{"formula": "Rb2KTaSe4", "sg": "Fddd, orthorhombic", "xc": "DFT (r2SCAN)", "ΔEf [eV atom⁻¹]": -1.29}
{"formula": "Li3SrOsN3", "sg": "R-3", "xc": "a test of r2SCAN's magnetic order (no splitting calculated)", "average altermagnetic spin splitting (HSE06) [eV]": 0.000}